First-principles data

formula  space group  case  method  V/N [Å³/atom]
TaMoS2Te2  P-6m2, #187  +1.6% strain applied along the [0001] axis  vdW-DF-cx  22